Formula & Case & Method & Remark & Co 2p3/2 binding energy (referenced to the Fermi level, calibrated to one measured line) [eV] \\
\hline
Si-terminated bare CoSi$_{2}$(111) surface (outermost trilayer Si-Co-Si) & surface Co atom (bonded to 7 Si, and to I of the adsorbate; 0.6 Å below the adsorbate-free surface's top heavy atom) beside reacted TiI4 (split into I3Ti (on Co and Si) and I (on Co and Si)), adsorbate coverage of 0.91 per nm² & PBEsol ΔSCF on r²SCAN+rVV10 geometries & its lab check passed, but had no case like this; its calibration, in a metal, may not carry over; other products may be lower & 778.41 \\
bare Co(0001) & surface Co atom (bonded to 9 Co, and to Cl of the adsorbate; 0.1 Å above the adsorbate-free surface's top heavy atom; one of 5 alike) beside the adsorbed product of the step AlCl3 → AlCl2* + Cl*, coverage 1.19 per nm² & r²SCAN ΔSCF on r²SCAN+rVV10 geometries & its lab check passed, but had no case like this; its calibration, in a metal, may not carry over; the product may have lower forms; about the mean of a spin-split line & 778.28 \\